DFT results

r2SCAN meta-GGA run on monoclinic HfO2 in P21/c, C on O's site next to interstitial H, on the O site with 3 Hf neighbours at a mean 2.08 Å, net spin 0 μB at charge +3 and 1 μB at charge +2, in a metastable form at charge +2 (remark: it has rearranged away from the named sites; one charge is never the lowest (negative U); from an extrapolated curve; such values missed their lab check) finished: E(q = +2, R_eq of q = +3) − E(q = +2, R_eq of q = +2) = 0.86 eV, Huang–Rhys factor in charge state +2, starting from the geometry of charge state +3 = 26